First-principles data

Within r2SCAN, interstitial C at the coincidence interface of RuAl(110) with Ti-terminated TiN(111) (one solute atom per 1.64 nm², matched at 13:21 surface cells, rotated by 11.3°, TiN strained by 1.7% and -1.2%) (remark: this method missed its lab check; an idealized interface, with no sites tried inside the TiN; the conductor would break within itself first) is found to have a Rice-Wang change in cleavage work per impurity atom (negative when embrittling), impurity left on the TiN side of the cleaved interface of 0.59 eV and a ΔW_sep (solute on the TiN fracture surface) of 0.06 J m-2. aqueous-phase HF attack cleaving the B–O linkage of a B(OH)2-OSi(OH)3 cluster representing borosilicate glass (3 further explicit waters, etchant at 1 mol/L, associative path) was studied in ωB97M-V/SMD//B3LYP-D4 (remark: this method missed its lab check), where its Gibbs free energy barrier at 25 °C (largest rise from the reactants or any preceding minimum) equals 50.6 kJ/mol, its log10 k (Eyring, per bond, k in s⁻¹, 25 °C, 1 M etchant) equals 3.9 and its dilute-limit log k at 25 °C (k = second-order Eyring rate constant per bond in M⁻¹ s⁻¹) equals 3.9. Within r2SCAN, Mo substituting for Al at the Σ5 (210)[001] symmetric tilt grain boundary in L12 Al3Sc (substituting on the most compressed Al site, one solute atom per 1.12 nm²) (remark: not checked against measurements) is found to have an impurity segregation energy with respect to a substitutional lattice site in bulk Al3Sc (negative if bound) of -0.48 eV. Within ωB97X-D3(BJ), the gas-phase protolysis Rh(cod)Cp + CH3OH → Rh(CH3O)(cod) + CpH (cod: 1,5-cyclooctadiene) is found to have a S(products) − S(reactants) at 298 K and 1 bar of 10.0 J/(mol K) and a vibrational zero-point term in ΔrH of -6.3 kJ/mol. the gas-phase dissociative ionization e⁻ + CoCl2(PMe3) → CoCl2 + PMe3⁺ + 2 e⁻ was studied in B2GP-PLYP-D3(BJ)//ωB97X-D3(BJ) (remark: not checked against measurements), where its thermochemical reaction threshold ΔE(0 K) equals 9.05 eV. An O atom (bonded to 2 In and 2 Zn; to 2 In and 1 Zn without the defect; 2.37 Å from the defect) at interstitial H (charge -1; as H on metal; nearest metals In at 1.8 Å, In at 1.9 Å, Zn at 2.6 Å, Ga at 2.8 Å and In at 3.4 Å) in InGaZnO4 (amorphous, low density, 5.24 g/cm³) was studied in HSE06 on r2SCAN geometries (remark: such values missed their lab check; a learned potential made the glass; usually not the lowest form at this charge; includes a lasting rearrangement of the glass), where its ¹⁷O NMR quadrupolar coupling parameter C_Q equals -2.35 MHz. the gas-phase reaction Rh(hfac)(cod) → Rh(hfac) + cod (cod: 1,5-cyclooctadiene, hfac: hexafluoroacetylacetonato) was studied in ωB97M(2)//PBE0-D3(BJ) (remark: not checked against measurements; the functionals disagree widely; a ground state's spin is unsure), where its DH_298 (bond dissociation enthalpy) equals 416.1 kJ/mol. gaseous Fe(CO)4 (name: tetracarbonyliron) was studied in ωB97M-V//ωB97X-D3(BJ) (remark: a ground state's spin is unsure), where its Fe 3d character of the orbital vacated on vertical ionization equals 54 %, its C 2p character of the orbital vacated on vertical ionization equals 19 %, its O 2p character of the orbital vacated on vertical ionization equals 9 %, its C 2s character of the orbital vacated on vertical ionization equals 9 %, its Fe 4s character of the orbital vacated on vertical ionization equals 4 % and its fraction of the vertically ionized orbital outside the occupied free-atom shells equals 4 %.